formula & case & method & remark & result \\
\hline
neutral Si–O bond hydrolysis in SiF3–OSiH3 (SiO2 cluster model) in water & 6 further explicit waters, in pure water, an alternative to the lowest path found, associative path & r2SCAN-D4/SMD//B3LYP-D4 & this method missed its lab check; rough, as a constrained structure stands in for a saddle & Gibbs energy of activation at 25 °C taken as the largest increase from the reactants or any preceding minimum 28.5 kJ/mol \\
the aqueous oxidation of the Si-Sb bond of SiH2(OH)-SbH2 (a cluster model of antimony-doped silicon) by H2SO5 & 3 further explicit waters, etchant at 1 mol/L, its parts already together, one-step oxidation & LC-ωPBE-D3(BJ)/SMD//B3LYP-D4 & this method missed its lab check; a lower path may exist & Gibbs energy of activation at 25 °C taken as the largest increase from the reactants or any preceding minimum 65.6 kJ/mol; per-bond log10 TST rate (rate in s⁻¹) for 1 M preassociated etchant at T = 25 °C 1.3 \\
the aqueous cleavage of the Si-As bond of SiF3-AsH2 (a cluster model of arsenic-doped silicon) by F⁻ & 3 further explicit waters, etchant at 1 mol/L, associative path & PBE0-D3(BJ)/SMD//B3LYP-D4 & this method missed its lab check & Gibbs energy of activation at 25 °C taken as the largest increase from the reactants or any preceding minimum 52.1 kJ/mol; log10 of the Eyring rate constant per bond (s⁻¹) at 25 °C and 1 M etchant 3.7 \\
Si-O bond-breaking step in wet etching of Hf silicate by aqueous HF (cluster model SiF3-OHf(OH)3) & 3 further explicit waters, etchant at 1 mol/L, associative path & r2SCAN-D4/SMD//B3LYP-D4 & this method missed its lab check; the metal has fewer neighbors than in many solids, so may react far more easily than its film; the metal may hold too few waters; forms with a further bridge, which can be much lower, were left out & Gibbs energy of activation at 25 °C taken as the largest increase from the reactants or any preceding minimum 37.9 kJ/mol; log10 of the Eyring rate constant per bond (s⁻¹) at 25 °C and 1 M etchant 6.2 \\
wet-etch step cleaving the Ge-H bond of GeH(SiH3)2-H (SiGe cluster model) with HF2⁻ and NH4⁺ in water & 3 further explicit waters, etchant at 1 mol/L, its parts already together, direct path with no adduct & LC-ωPBE-D3(BJ)/SMD//B3LYP-D4 & this method missed its lab check; ωB97M-V's barriers for Ge and SiGe are far above those from measured etch rates & Gibbs energy of activation at 25 °C taken as the largest increase from the reactants or any preceding minimum 138.7 kJ/mol; per-bond log10 TST rate (rate in s⁻¹) for 1 M preassociated etchant at T = 25 °C -11.5 \\
aqueous cleavage of the Si-O bond of Si(OH)2F-OH by F⁻ with NH4⁺ & 3 further explicit waters, etchant at 1 mol/L, its parts already together, associative path & ωB97M-V/SMD//B3LYP-D4 & this method missed its lab check & Gibbs energy of activation at 25 °C taken as the largest increase from the reactants or any preceding minimum 50.1 kJ/mol; per-bond log10 TST rate (rate in s⁻¹) for 1 M preassociated etchant at T = 25 °C 4.0 \\
HCl-mediated splitting of the In–O bond in the In(OH)2(H2O)-OSi(OH)3 cluster model of indium silicate in aqueous media & 3 further explicit waters, etchant at 1 mol/L, its parts already together, a path on which the metal first binds the new group & PBE0-D3(BJ)/SMD//B3LYP-D4 & this method missed its lab check; the metal has fewer neighbors than in many solids, so may react far more easily than its film; the metal may hold too few waters; ωB97M-V's barriers on metals are below measured ones; forms with a further bridge, which can be much lower, were left out & Gibbs energy of activation at 25 °C taken as the largest increase from the reactants or any preceding minimum 23.8 kJ/mol; per-bond log10 TST rate (rate in s⁻¹) for 1 M preassociated etchant at T = 25 °C 8.6 \\
Si-Ge bond breaking by OH⁻(aq) in SiGe modeled as a Si(GeH3)(OH)F-GeH3 cluster & 3 further explicit waters, etchant at 1 mol/L, associative path & r2SCAN-D4/SMD//B3LYP-D4 & this method missed its lab check; ωB97M-V's barriers for Ge and SiGe are far above those from measured etch rates & Gibbs energy of activation at 25 °C taken as the largest increase from the reactants or any preceding minimum 39.5 kJ/mol; log10 of the Eyring rate constant per bond (s⁻¹) at 25 °C and 1 M etchant 5.9 \\